{"compound": "ClF adsorbed on the hydroxylated α-Al2O3 (0001) surface (15.3 bridging OH nm⁻²)", "system": "coverage 0.73 per nm², intact", "method": "rev-vdW-DF2//r2SCAN+rVV10", "remark": "not checked against measurements", "adsorption energy (negative if bound) [eV]": -0.98}
{"compound": "iPrOH adsorbed on α-quartz SiO2(0001) with 9.7 geminal silanols per nm²", "system": "coverage 0.70 per nm², intact", "method": "ωB97M-V//r2SCAN+rVV10", "remark": "the same calculation in r2SCAN+rVV10 missed its lab check", "adsorption energy (negative if bound) [eV]": -0.67}
{"compound": "SiCl4 on Si(100)-(2×1) bearing a NH2–H pair on every dimer in the same-side (non-alternating) arrangement along the row", "system": "coverage 0.85 per nm², intact", "method": "ωB97M-V//r2SCAN+rVV10", "remark": "not checked against measurements", "adsorption energy (negative if bound) [eV]": -0.54}
{"compound": "NO on an a-HfO2 surface with an OH density of 6.7 nm⁻²", "system": "coverage 0.84 per nm², intact", "method": "RPBE-D3//r2SCAN+rVV10", "remark": "not checked against measurements; one small patch, and a learned potential made the glass", "adsorption energy (negative if bound) [eV]": -0.28}
{"compound": "N2H4 on p(2×2)-O/Ru(0001), 0.25 ML O in hcp hollows", "system": "coverage 0.99 per nm², intact", "method": "r2SCAN+rVV10", "remark": "not checked against measurements", "adsorption energy (negative if bound) [eV]": -1.84}
{"compound": "adsorbed cyclo-CH2CH2CH2CH2CH2 on the (111) surface of molybdenum", "method": "r2SCAN+rVV10//rev-vdW-DF2", "remark": "the same calculation in rev-vdW-DF2 missed its lab check", "adsorption energy (negative if bound) [eV]": -0.65, "formation energy (against CH4(g) and H2(g)) [eV]": 3.28}